Compound  Case  Theory  Remark  Result
AlH2F(a) → AlH2(a) + F(a) on the Mo(110) facet  -  rev-vdW-DF2  this method missed its lab check  activation barrier from the adsorbed reactant 1.03 eV; energy of the transition state relative to the gas-phase reactant -1.97 eV
reaction Ru(C6H6)(tmm)* → Ru(CH2C(CH)CH2)(C6H6)* + H* on Ru(0001)  tmm: trimethylenemethane  optB88-vdW//rev-vdW-DF2  the same calculation in rev-vdW-DF2 missed its lab check  activation barrier from the adsorbed reactant 0.66 eV; energy of the transition state relative to the gas-phase reactant -0.98 eV
CH3CNHCH3(a) → CH3CNHCH2(a) + H(a) on the Rh(111) facet  -  optB88-vdW//rev-vdW-DF2  the same calculation in rev-vdW-DF2 missed its lab check  activation barrier from the adsorbed reactant 0.96 eV
CHCHCCH(a) → CHCCHC(a) + H(a) on the Ir(211) facet  -  r²SCAN+rVV10//rev-vdW-DF2  the same calculation in rev-vdW-DF2 missed its lab check  activation barrier from the adsorbed reactant 0.73 eV